Formula & Space group & Theory & Remark & E_form [eV/atom] \\
\hline
Ca₃CoO & Pm-3m, No. 221 & HSE06 & doubtful & -1.07 \\
VTiPtSe₆ & P3m1, No. 156 & SevenNet-0 (machine-learned potential) & doubtful: it includes the strain energy of another functional's geometry & -0.71 \\
CaLaPd₂As₂ & P-3m1, No. 164 & PET-OMat-S (machine-learned potential) & - & -1.12 \\
Nb₃VO₈ & Pmmm, No. 47 & LDA & doubtful: it includes the strain energy of another functional's geometry & -2.92 \\
GaBAs2 & Aem2 & rev-vdW-DF2 & - & 0.36 \\
HfSSe & P2, No. 3 & HSE06+D3(BJ) & - & -1.25 \\
Ti2Co4AgIr & P4/mmm & PBEsol & - & -0.25 \\
Li₂Ba₇Cd₂P₁₂O₄₀ & P-1, No. 2 & MACE-MPA-0 (machine-learned potential) & - & -2.68 \\
CaEuMg₄Cu₄ & P-1, No. 2 & r2SCAN & doubtful: it includes the strain energy of another functional's geometry & -0.09 \\
Na₂GaH₅ & P4/mmm, No. 123 & HSE06 & - & -0.01 \\
Pt₂Cu₂Al & R-3m, No. 166 & AM05 & doubtful: it includes the strain energy of another functional's geometry & -0.12 \\
VCoGe & P-43m, No. 215 & r2SCAN & - & -0.09 \\